Compound & Space group & Theory & Formation energy [eV/atom] \\
\hline
Pb$_6$TlS$_7$ & R$\bar{3}$ & r2SCAN meta-GGA & -0.6 \\